{"compound": "La3PdNi2", "space_group": "No. 123", "method": "DFT (r2SCAN)", "calculated E_gap [eV]": 0.00}
{"compound": "C24H12B2N4S4", "space_group": "No. 2", "method": "HSE06+D3(BJ)", "calculated E_gap [eV]": 1.31}